- H<sub>2</sub>S on bare alpha-Al<sub>2</sub>O<sub>3</sub>(1-102), intact molecule, surface coverage 0.82 nm^-2: r2SCAN+rVV10 (remark: at best metastable, as a reacted form is lower in r2SCAN+rVV10) shortest adsorbate–surface S–Al distance 2.49 Å, largest S-H bond length change, adsorbed minus free molecule 0.005 Å